With r²SCAN, we obtain for LaMg5Ag2 (Immm) an imaginary part of the interband dielectric function at 3 eV of 8.3 and an imaginary part of the interband dielectric function at 5 eV of 2.1.

With r²SCAN, we obtain for tetragonal AuHf2 (I4/mmm) an imaginary part of the interband dielectric function at 3 eV of 20 and an imaginary part of the interband dielectric function at 5 eV of 6.8.